Computed values

Formula & Space group & Method & Distance to the next valence band [eV] \\
\hline
C16H12N2O3 & P-1 & r2SCAN+rVV10 & 0.05 \\
Fr2KTlBr6 & Fm-3m & r2SCAN+rVV10 & 0.00 \\
C$_{16}$H$_{14}$CdN$_{2}$O$_{6}$ & C2/c & r2SCAN+rVV10 & 0.28 \\
CaPdGeO$_{5}$ & C2/c & DFT-r2SCAN & 1.15 \\